DFT results

- YRh₂B [Cmcm, No. 63]: r2SCAN meta-GGA (remark: elastically unstable) elastic stiffness constant C44 -4.4 GPa, elastic stiffness constant C55 104 GPa, elastic stiffness constant C66 11.6 GPa